| Compound | Case | Theory | Remark | Result |
|---|---|---|---|---|
| H-covered Si₀.₅Ge₀.₅(100) surface (2×1, 1 H on each dimer atom) | etch step (*Ge)2(*SiH)Ge• + IF5(g) → (*Ge)2(*SiH)GeF + IF4(g) (the dangling bond taking F from IF5), 1.22 nm² cell | r²SCAN+rVV10 | one random arrangement of the alloy | change in the cell's outward dipole (at the transition state, from the surface before the step) -0.02 e Å; Hirshfeld charge of the reacting Ge atom (at the transition state) 0.06 e; Hirshfeld charge of the reacting I atom (at the transition state) 0.91 e; Hirshfeld charge of the reacting F atom (at the transition state) -0.16 e |
| Si(100)-(2×1), with one H on each dimer atom | etch step (*Si)2(*SiH)SiF + HF(g) + H2O(g) → (*Si)(*SiH)SiF2 + *SiH + H2O(g) (HF breaking the Si-Si back bond, with H2O as the proton's relay; doped with As; As in place of a subsurface Si, two bonds from the site), 1.18 nm² cell | r²SCAN+rVV10 | a state is metallic, and so sensitive to the k-mesh; for very heavy doping, and the dopant's effect is uncertain by about 0.1 eV | change in the cell's outward dipole (after the step, with any gaseous product gone, from the surface before the step) -0.06 e Å |
| otherwise uncovered AlN(112̄0) | reaction C2H5* + H* → C2H6(g) (recombinative desorption) at two bonded surface atoms (Al-C2H5 and N-H), 1.07 nm² cell | r²SCAN+rVV10 | - | change in the cell's outward dipole (at the transition state, from the surface before the step) 0.12 e Å; change in the cell's outward dipole (after the step, with any gaseous product gone, from the surface before the step) 0.09 e Å |
| bare α-quartz SiO2(0001), closed by siloxane bridges | etch step (*O)3SiF + HF(g) + H2O(g) → (*O)2SiF2 + *OH + H2O(g) (HF breaking the Si-O back bond, with H2O as the proton's relay; once the site has reacted with 1 HF), 1.44 nm² cell | r²SCAN+rVV10 | - | change in the cell's outward dipole (after the step, with any gaseous product gone, from the surface before the step) 0.04 e Å |
| β-Si₃N₄(0001) with F and NH coverages of 6.0 and 6.0 nm⁻² | etch step (*N)2SiF2 + HCl(g) → (*N)SiClF2 + *NH (HCl breaking the Si-N back bond; once the site has reacted with 1 HF; the site also has a dative bond to *NH2), 1.50 nm² cell | r²SCAN+rVV10 | - | change in the cell's outward dipole (at the transition state, from the surface before the step) -0.10 e Å |
| pristine wurtzite ZnO(101̄0) | etch step CH2F2(g) → CH2F (on 1 O and 1 Zn) + F (on 1 Zn), with the surface's Zn-O formed, and Zn-O parted (CH2F2 breaking its C-F bond), 1.34 nm² cell | r²SCAN+rVV10 | - | change in the cell's outward dipole (with the products adsorbed, from the surface before the step) -0.22 e Å |